Computed values

Formula; Space group; Case; Theory; Remark; Result
fully H-covered Si(110) (one terminal H per top Si); -; "O atom (in C2H5O2; bonded to C, and to Si of the surface) of reacted acetic acid (turned into C2H5O2 (with H from the slab, on Si)), coverage 0.80 per nm²"; r²SCAN ΔSCF on r²SCAN+rVV10 geometries; "not checked against measurements; other products may be lower"; "core-level O 1s binding-energy shift (relative to O bonded to C in gaseous AcOH) -1.89 eV; initial-state part of the O 1s shift (relative to O bonded to C in gaseous AcOH) 0.64 eV; final-state (screening) part of the O 1s shift (relative to O bonded to C in gaseous AcOH) -2.53 eV"
amorphous ternary oxide containing gallium and zinc in a mole ratio of 5 to 1; -; "Ga atom (neighbours O at 1.80, 1.83, 1.88 and 1.89 Å; nearest metal Ga at 3.07 Å; 4.41 Å from the defect) at an O vacancy holding one H (charge 0; as H on metal; the missing O was bonded to 3 Ga; nearest metals Ga at 1.6 Å, Ga at 1.7 Å, Ga at 1.9 Å, Zn at 3.2 Å and Ga at 3.3 Å)"; r2SCAN meta-GGA; "not checked against measurements; a learned potential made the glass; this method's Ga and In couplings were 30 to 70% too small in two measured radicals; the isotropic part lacks core polarization; this form is never the stable one in HSE06"; "isotropic ⁶⁹Ga hyperfine coupling 213 MHz; principal ⁶⁹Ga hyperfine value (smallest in size) 205 MHz; principal ⁶⁹Ga hyperfine value (middle in size) 205 MHz; principal ⁶⁹Ga hyperfine value (largest in size) 229 MHz"
bare Au(111) substrate; -; ordered monolayer of the alkyne C20H38 (R-C≡CH → RCC* + ½ H2, R = octadecyl), 4.58 molecules per nm², 1 per cell; BEEF-vdW on rev-vdW-DF2 geometries; "this kind of calculation missed its lab check; such changes were mostly too negative; without the herringbone reconstruction"; change in work function on coating -2.00 eV
HfSi; Pnma; (101) surface, outer planes as cut: Si/Si/HfSi/Hf at depths of 0.0/0.8/1.2/2.3 Å, axes: 6.9 × 3.8 × 5.2 Å; rev-vdW-DF2; not checked against measurements; "surface energy (at mid-range chemical potentials) 2.18 J/m2; surface energy (Si-poor limit) 2.38 J/m2; surface energy (Si-rich limit) 1.99 J/m2"
polar orthorhombic (Pca21) Hf0.5Zr0.5O2; -; (001) film at +1% biaxial strain, one quasi-random Hf16Zr16O64 cell, uniform polarization reversal with the polar and spacer layers swapping roles; r²SCAN+rVV10; not checked against measurements; "switching barrier 62.3 meV per formula unit; spontaneous polarization (half the charge switched along c) 50.2 μC/cm²"
gas-phase reaction RuCpEt(CO)2 → RuEt(CO)2 + Cp; -; -; r²SCAN-D4//PBE0-D3(BJ); not checked against measurements; bond dissociation enthalpy at 298 K 356.9 kJ/mol
reactant complex of the gas-phase reaction Ti(N(CH3)2)4 + SiH(NH2)3 → TiH(N(CH3)2)3 + Si(NH2)3(N(CH3)2); -; "singlet; second reactant: a molecular model of a hydride on nitride; surface modeled: silicon nitride"; PBE0-D3(BJ)//ωB97X-D3(BJ); not checked against measurements; enthalpy at 298 K relative to the separated reactants -8.3 kJ/mol
the reaction Ni(PF3)2* → Ni(PF3)* + PF3* on Al/Ni-terminated NiAl(110); -; -; r²SCAN+rVV10//rev-vdW-DF2; the same calculation in rev-vdW-DF2 missed its lab check; activation barrier from the adsorbed reactant 0.54 eV
adsorbate-free Rh(111); -; "reaction AlMe2* → AlMe* + Me* (further dissociation; following AlMe3 → AlMe2* + Me*; the grafted Al is bonded to three Rh of the surface), 0.99 nm² cell"; r²SCAN+rVV10; "not checked against measurements; r2SCAN+rVV10's magnetism here may be an artefact"; "activation barrier 0.01 eV; reverse barrier 0.04 eV"
amorphous InGaZnO4 of low density (5.24 g/cm³); -; "In atom (bonded to 5 O; 3.99 Å from the defect) at an O vacancy (charge +2; the missing O was bonded to 2 Ga and 1 Zn; nearest metals Zn at 2.3 Å, Ga at 2.5 Å, Ga at 2.7 Å, In at 3.3 Å and Ga at 3.8 Å)"; LAK on r²SCAN geometries; "such values missed their lab check, which had only other elements; a learned potential made the glass; includes a lasting rearrangement of the glass; the sign means little, as η is near 1"; quadrupole coupling C_Q of ¹¹⁵In -261 MHz
Mg-doped rutile TiO2 with 1 Mg replacing Ti and 1 O vacancy per 8 formula units; -; lowest arrangement found, (110) film clamped to the lattice of IrO2, space group Cm, the ideal rutile cell's axes a ≤ b; DFT (PBEsol); "not checked against measurements; for one orientation of the dopants; its symmetry isn't settled"; "lattice constant a 4.495 Å; lattice constant b 4.495 Å; lattice constant c 3.155 Å; volume per formula unit 31.85 Å³; largest deviation of a cell angle from 90° 2.2 degrees"
rocksalt-structured GaN with 16.7% of its cation sites taken by Zn and 8.33% by Ta; -; stress-free, one quasi-random Ga36Zn8Ta4N48 cell; r²SCAN+rVV10; not checked against measurements; lattice constant a 4.260 Å
β-Si3N4; -; C–C defect pair (C(Si)–C(Si)), charge -4, C1 but nearly Cs symmetry, atom: the defect's C nearest to N, with 1 N and 1 C as neighbours; r2SCAN meta-GGA; "the structure may be metastable in r2SCAN; further local modes may be missing"; "on-site force constant (stiffest axis, with all other atoms held) 151.7 eV/Å²; on-site force constant (middle axis, with all other atoms held) 10.5 eV/Å²; on-site force constant (softest axis, with all other atoms held) 7.59 eV/Å²"
antipolar orthorhombic (Pbca) ZrO2 with La on 18.8% of the cation sites and compensating vacancies on 4.69% of the O sites; -; stress-free, one quasi-random Zr26La6O61 cell; r2SCAN meta-GGA; not checked against measurements; energy relative to the monoclinic phase -7.3 meV per formula unit
cubic Ta; Im-3m; (9 9 -2) free surface, unreconstructed, vicinal to (110); RPBE on rescaled PBEsol geometries; not checked against measurements; work function 4.29 eV
dissociative electron attachment to gas-phase MnOBr yielding Br⁻ and MnO; -; -; B2GP-PLYP-D3(BJ)//ωB97X-D3(BJ); not checked against measurements; thermochemical threshold energy at 0 K 0.16 eV
clean molybdenum (110) surface; -; "HfCl4 adsorbed on a full inhibitor layer of acetic acid (bound by AcOH → C2H3O* + O* + ½ H2; 3.9 per nm²), less one molecule per cell,, 1.54 nm² cell"; transition-state theory on r²SCAN+rVV10; "not checked against measurements; with estimated vibrations"; "Arrhenius activation energy of molecular desorption (250 °C) 2.52 eV; log10 of the prefactor of molecular desorption in s⁻¹ (250 °C) 17.1; log10 of the rate constant of molecular desorption in s⁻¹ (150 °C) -13.0; log10 of the rate constant of molecular desorption in s⁻¹ (250 °C) -7.2; log10 of the rate constant of molecular desorption in s⁻¹ (350 °C) -3.3"
gas-phase fragmentation of the TeH(CF3)⁻ anion to TeH⁻ and neutral CF3; -; -; ωB97M-V//ωB97X-D3(BJ); not checked against measurements; dissociation energy at 0 K 0.86 eV
rocksalt MgO; -; interstitial K (K(i)); r²SCAN with HSE06 band edges; a lower state may be missing; "highest stable charge 1 e; lowest stable charge 0.00 e"
free-standing (011) slab of polar orthorhombic (Pca21) ZrO2 with 8 cation layers; -; polar axis c, with 2 × (F⁻ added on the positive face and O replaced by F on the negative face) per 38 Å² cell; PBEsol on r²SCAN+rVV10 geometries; "not checked against measurements; includes the effect of the field from its faces' net charge; it may have no barrier to the lower form; rough, as the bare film leaves this phase; only metastable"; energy change from the bare film (per pair of charges put on the faces, taking up HF and giving off H2O, negative if favorable) -1.425 eV
amorphous InGaZnO_x (In/Ga/Zn molar ratio 2/1/1); -; "O atom (neighbours Zn at 1.98 Å (which has 5 O), In at 2.02 Å (5 O), In at 2.15 Å (6 O); 3.02 Å from the defect) at an O vacancy (charge 0; the missing O was bonded to 2 In and 1 Ga; nearest metals Ga at 1.6 Å, In at 1.9 Å, In at 2.6 Å, Zn at 2.7 Å and Zn at 2.9 Å), 1 eV broadening, energy scale calibrated to ZnO's measured peak"; r²SCAN with a full core hole; "not checked against measurements; a learned potential made the glass"; "peak cross-section of the O K-edge absorption (1st of 3 peaks) 0.71 Mb; peak cross-section of the O K-edge absorption (2nd of 3 peaks) 0.61 Mb; peak cross-section of the O K-edge absorption (3rd of 3 peaks) 0.66 Mb"
amorphous In-Ga-Zn oxide (In:Ga:Zn = 1:1:4); -; "H atom (of a hydroxyl; nearest O at 0.979 and 1.72 Å; its O has Zn at 1.96 Å (which has 4 O), Zn at 1.99 Å (5 O), In at 2.21 Å (4 O)) at interstitial H (charge -1; as a hydroxyl; nearest metals Zn at 2.4 Å, Zn at 2.6 Å, Zn at 2.6 Å, Ga at 2.7 Å and In at 2.7 Å)"; LAK on r²SCAN geometries; "such values missed their lab check, which had only other elements; a learned potential made the glass; the structure isn't a minimum in HSE06; it may ionize in a larger cell; metals trap two of the electrons, and in HSE06 such forms are almost never as stable as charge +1"; "quadrupole coupling C_Q of ²H 0.238 MHz; field-gradient asymmetry η 0.03"
CCHCCHCO/Ir(111) adsorption system; -; -; optB88-vdW//rev-vdW-DF2; the same calculation in rev-vdW-DF2 missed its lab check; formation energy (against CH4(g), H2O(g) and H2(g)) 5.61 eV
ZB InP; -; Bi-on-In substitution (Bi(In)); r²SCAN+rVV10 with HSE06 band edges; such peaks were too low in GaN; emission peak if radiative (hole capture at charge 0) 0.55 eV
gas-phase reaction SiH3OC(CF3)(CHC(CF3)(O)) → SiHOC(CF3)(CHC(CF3)(O)) + H2; -; -; r²SCAN-D4//ωB97M-V; the same calculation in ωB97M-V missed its lab check on main-group barriers; activation enthalpy at 298 K (one step) 237.0 kJ/mol
free-standing (112) slab of tetragonal (P42/nmc) HfO2 with 8 cation layers; -; indexed on a 3.6 × 3.6 × 5.2 Å cell, at +1.5% biaxial strain, bare; r²SCAN+rVV10; "not checked against measurements; it may have no barrier to the lower form; only metastable"; "surface stress along the cell's 5.12 Å edge (positive if tensile) -6.70 N/m; surface stress perpendicular to the cell's 5.12 Å edge (positive if tensile) 0.23 N/m; magnitude of the shear surface stress along the cell's 5.12 Å edge 0.07 N/m"
OH-terminated amorphous Al2O3 (7.2 OH nm⁻²); -; "surface O atom (bonded to H and 2 Al; donating an H bond to O; 2.6 Å below the adsorbate-free surface's top heavy atom) beside intact adsorbed HfBr4, coverage 0.90 per nm²"; HSE06 ΔSCF on r²SCAN+rVV10 geometries; "its lab check passed, but had no case like this; one small patch, and a learned potential made the glass; the surface is metastable, as it has a lower form; a bond of the surface opens"; "core-level O 1s binding energy (from the vacuum level of the adsorbate-free surface, calibrated to one measured line) 537.80 eV; core-level O 1s binding-energy shift (relative to the substrate's own line) 1.80 eV"
uncovered, distorted (100) face of TaN in its cubic phase; -; S atom (bonded to H and C, and to Ta of the surface) of intact adsorbed EtSH, coverage 0.65 per nm²; r²SCAN ΔSCF on r²SCAN+rVV10 geometries; "not checked against measurements; the thin slab distorts; the surface is metastable, as it has a lower form; the slab is probably too thin, so it may be 0.4 eV off"; "core-level S 2p3/2 binding-energy shift (relative to S bonded to H and C in gaseous EtSH, after adding the adsorbate-free surface's work function) -1.64 eV; initial-state part of the S 2p3/2 shift (relative to S bonded to H and C in gaseous EtSH, after adding the adsorbate-free surface's work function) 1.62 eV; final-state (screening) part of the S 2p3/2 shift (relative to S bonded to H and C in gaseous EtSH, after adding the adsorbate-free surface's work function) -3.26 eV"
Sn on Mo's site in free-standing monolayer 2H-MoS2; -; -; HSE06 hybrid DFT; such sites, shapes and spins missed their lab check; "distance from the Sn atom to its nearest neighbour, S (charge +1) 2.53 Å; Bader charge of the Sn atom (charge +1) 1.62 e; distance from the Sn atom to its nearest neighbour, S (charge 0) 2.50 Å; Bader charge of the Sn atom (charge 0) 1.65 e; net spin moment (charge -1) 1 μB; distance from the Sn atom to its nearest neighbour, S (charge -1) 2.48 Å"
zincblende Si0.5Ge0.5; F-43m; interstitial Cr (Cr(i)), an ordered alloy, in its lowest form at each charge; DD-r²SCAN; not checked against measurements; "relaxation volume (charge +1, Fermi level at the valence band top) 11.1 Å³; relaxation volume (charge +1, Fermi level at the conduction band bottom) 8.5 Å³; slope of the formation energy with tensile biaxial strain in the (001) plane (charge +1, Fermi level at the valence band top) -78 meV/%; slope of the formation energy with tensile strain under uniaxial stress along [110] (charge +1, Fermi level at the valence band top) -38 meV/%"
2H-AlN; -; interstitial Ni (Ni(i)); HSE06 hybrid DFT; "a lower state may be missing; less sure for a partly filled d or f shell; the host's gap may be too narrow; this method missed its lab check"; "transition level above valence band (+2/+1) 1.88 eV; transition level below conduction band (+2/+1) 3.72 eV; transition level above valence band (+1/0) 3.04 eV; transition level below conduction band (+1/0) 2.56 eV"
SiFN(CH3)2(ads) → N(CH3)2(ads) + SiF(ads) on mixed-terminated (Ni/Si) NiSi(111); -; -; harmonic transition-state theory on optB88-vdW//rev-vdW-DF2; "the same calculation in rev-vdW-DF2 missed its lab check on barriers; the surface itself rearranges"; "log10 of the forward rate constant in s⁻¹ (200 °C) 7.7; log10 of the forward rate constant in s⁻¹ (300 °C) 8.7; log10 of the forward rate constant in s⁻¹ (400 °C) 9.4"